MgZnAl4O8 (F-43m) by GGA-PBE (remark: doubtful) => harmonic mean of the directional hole effective masses 1.066 m0
orthorhombic B2Ru, (100) surface, 8.6 Å film by r2SCAN meta-GGA => E_vac − EF 5.04 eV
GeN2Zn (R-3m, No. 166), (10-10) surface, 5.1 Å film by r2SCAN meta-GGA => nearest-neighbor distance averaged over all atoms 1.921 Å, slab thickness between the outermost nuclei 6.977 Å, shortest nearest-neighbor distance 1.872 Å
BrCl2Na3 (I4/mmm, No. 139), neutral vacancy on the chlorine sublattice (V_Cl), 30-atom cell by rSCAN => net spin magnetization integrated over the cell 1 μB, largest local magnetic moment (spin contribution) 0.016 μB
half-Heusler AuScSn, (110) surface, 4.6 Å film by HSE06 hybrid DFT => E_vac − E_CBM 3.44 eV
Al4As4GaP (R3m, No. 160), (11-20) surface, 6.0 Å film by PBEsol+D3(BJ)-ATM => γ_surf 1.10 J/m2
B4OsRu (Pmm2, No. 25), (110) surface, 4.9 Å film by PET-OMat-S (machine-learned potential) => γ_surf 1.85 J/m2
AlNaSi (P4/nmm, No. 129), gallium on the aluminum site (Ga_Al), 1 in 8 by GGA-PBE => N(E) within ~0.4 eV of EF 0.157 states/eV per atom
Se (P3121, No. 152), under -1% of biaxial strain in the (0001) plane by GGA-PBEsol => lattice constant a 4.017 Å, unit-cell edge length c 5.142 Å; vs experiment: unstrained Se (trigonal A8, P3121): a = 4.364, c = 4.959 Å (298 K)
Al3Ga2InTe6, nanosheet by GGA-PBEsol (remark: doubtful) => ionization energy 5.00 eV
TaTiSi2, (010) film, about 10 Å thick (on the ordered crystal's own axes), with Hf for the outermost Ta by HSE06 hybrid DFT => theoretical bandgap 0.00 eV
Al2Ga2P3As (Cm) by r2SCAN meta-GGA => one-third of the trace of the high-frequency dielectric tensor 8.605, directionally averaged long-wavelength refractive index 2.933